Computed values

SrCuZnAs2 (F222), F222 atomic arrangement / DFT-r2SCAN / formation energy per atom -0.65 eV/atom
Sn3Bi2Se3Te3 (C2/m), +2% biaxial strain in the (010) plane / EV93 / electronic DOS in a window of about ±0.4 eV centered on the Fermi energy 0.297 states/eV per atom
Pb3Nb2O8 (R-3m) / DFT-HSE06 / calculated energy band gap 4.14 eV; vs measured: Pb3Nb2O8 (phase not stated): band gap 2.72 eV
Hg3Zn2S5 (Cm) / PET-OMat-S (machine-learned potential) / G_H 21.74 GPa / modulus of elasticity (Hill average) 57.75 GPa / ν (Hill average) 0.328 / speed of sound (longitudinal, polycrystalline) 3.708 km s⁻¹ / transverse sound velocity v_t of the polycrystalline aggregate 1.876 km s⁻¹ / Debye temperature derived from elastic moduli 217.1 K